First-principles data

According to HSE06 on r²SCAN geometries, a Ga atom (neighbours O at 1.92, 1.96, 1.97, 2.09, 2.14 and 2.17 Å; nearest metal Ga at 3.08 Å; 4.97 Å from the defect) at interstitial H (charge 0; as a hydroxyl; nearest metals Ga at 2.4 Å, Ga at 2.6 Å, Ga at 2.6 Å, Ga at 3.2 Å and Ga at 3.2 Å) in amorphous form of Ga$_{2}$O$_{3}$ (remark: not checked against measurements; a learned potential made the glass; this method's Ga and In couplings were 30 to 70% too small in two measured radicals; the isotropic part lacks core polarization; this form is never the stable one in HSE06) has an isotropic ⁶⁹Ga hyperfine coupling of 224 MHz, a principal ⁶⁹Ga hyperfine value (smallest in size) of 219 MHz, a principal ⁶⁹Ga hyperfine value (middle in size) of 220 MHz and a principal ⁶⁹Ga hyperfine value (largest in size) of 233 MHz.
According to r²SCAN, a Ga atom (neighbours O at 1.83, 1.85, 1.90 and 1.90 Å; nearest metal Zn at 3.01 Å; 4.36 Å from the defect) at an O vacancy (charge +1; the missing O was bonded to 2 In, 1 Ga and 1 Zn; nearest metals In at 2.0 Å, Zn at 2.2 Å, Ga at 2.3 Å, In at 2.8 Å and Zn at 3.2 Å) in amorphous InGaZnO4 (remark: not checked against measurements; a learned potential made the glass; it may ionize in a larger cell; this method's Ga and In couplings were 30 to 70% too small in two measured radicals; the isotropic part lacks core polarization; this form is never the stable one in HSE06) has an isotropic ⁶⁹Ga hyperfine coupling of 142 MHz, a principal ⁶⁹Ga hyperfine value (smallest in size) of 138 MHz, a principal ⁶⁹Ga hyperfine value (middle in size) of 138 MHz and a principal ⁶⁹Ga hyperfine value (largest in size) of 150 MHz.
According to HSE06 on r²SCAN geometries, a Ga atom (neighbours O at 1.85, 1.93, 1.93, 1.98 and 2.10 Å; nearest metal Ga at 2.83 Å; 5.07 Å from the defect) at an O vacancy holding one H (charge 0; as H on metal; the missing O was bonded to 2 Ga and 1 Zn; nearest metals Ga at 1.8 Å, Ga at 2.1 Å, Zn at 2.4 Å, Ga at 3.6 Å and Ga at 3.6 Å) in amorphous gallium-zinc oxide (2:1 Ga:Zn) (remark: not checked against measurements; a learned potential made the glass; it may ionize in a larger cell; this method's Ga and In couplings were 30 to 70% too small in two measured radicals; the isotropic part lacks core polarization; this form is never the stable one in HSE06) has an isotropic ⁶⁹Ga hyperfine coupling of 116 MHz, a principal ⁶⁹Ga hyperfine value (smallest in size) of 113 MHz, a principal ⁶⁹Ga hyperfine value (middle in size) of 114 MHz and a principal ⁶⁹Ga hyperfine value (largest in size) of 120 MHz.
At the LAK on r²SCAN geometries level, a Ga atom (neighbours O at 1.79, 1.86 and 1.90 Å; H at 1.59 Å; nearest metal Ga at 3.05 Å; 1.59 Å from the defect) at an O vacancy holding one H (charge 0; as H on metal; the missing O was bonded to 3 Ga; nearest metals Ga at 1.8 Å, Ga at 2.0 Å, Ga at 2.1 Å, Ga at 3.2 Å and Ga at 3.4 Å) in amorphous gallium-zinc oxide (5:1 Ga:Zn) (remark: not checked against measurements; a learned potential made the glass; it may ionize in a larger cell; the isotropic part lacks core polarization; this form is never the stable one in HSE06) shows an isotropic ⁶⁹Ga hyperfine coupling of 108 MHz, a principal ⁶⁹Ga hyperfine value (smallest in size) of 98.0 MHz, a principal ⁶⁹Ga hyperfine value (middle in size) of 99.0 MHz and a principal ⁶⁹Ga hyperfine value (largest in size) of 125 MHz.